First-principles data

Formula; Symmetry; System; Functional; Remark; Result
Si3GeSn2; Imm2, no. 44; -; DFT (r2SCAN); -; hole mass (harmonic mean over directions) 0.128 m_e
AlGa7As4Sb4; P3m1, no. 156; -; PET-MAD-S 1.6 (machine-learned potential); -; "shear modulus (Hill average) 34.10 GPa; Young's modulus (Hill average) 85.04 GPa; elastic constant C11 102.8 GPa; elastic constant C12 36.02 GPa; elastic constant C13 24.87 GPa; elastic constant C33 127.6 GPa"
ZrSi5C6; R3, no. 146; neutral C vacancy (VC) (site 4 of 4), 24-atom cell, from the pure elements; PET-OMat-S (machine-learned potential); -; formation energy 2.83 eV
MnRh2Pd2In; Pm, no. 6; -; DFT (r2SCAN); doubtful: it includes the strain energy of another functional's geometry; formation energy -0.34 eV per atom
TaHf5CN5; P3m1; neutral N vacancy (site 3 of 5), 36-atom cell; DFT (r2SCAN); -; density of states within about 0.4 eV of the Fermi level 0.278 states/eV per atom
SnPb3S2Se2; -; isolated sheet; DFT (PBEsol); -; "mean distance to the nearest neighbour 2.703 Å; height between the outermost atoms 2.787 Å; lattice constant a 8.470 Å; lattice constant b 8.544 Å; mean distance from Sn to its 3 nearest neighbours 2.702 Å; mean distance from Pb to its 3 nearest neighbours 2.881 Å"
Sn14GeC; F-43m, no. 216; -; DFT (PBE); -; "density 5.515 g/cm³; mean distance to the nearest neighbour 2.644 Å; lattice constant a 12.81 Å; mean distance from Ge to its 4 nearest neighbours 2.699 Å; mean distance from C to its 4 nearest neighbours 2.371 Å"
Au5CuSn6; P-3m1, no. 164; -; MACE-MPA-0 (machine-learned potential); -; lowest optical phonon at the zone centre (negative if imaginary) 24.33 cm⁻¹